Calculated properties

initially clean amorphous HfO2 after adsorption of 10.0 HBr/nm², 1.20 nm² cell by r2SCAN+rVV10 (remark: a rebuilt layer, which a real surface needn't reach; one patch of a glass that a learned potential made) → highest occupied level of the slab's upper half (relative to vacuum) -7.33 eV, lowest unoccupied level of the slab's upper half (relative to vacuum) -3.78 eV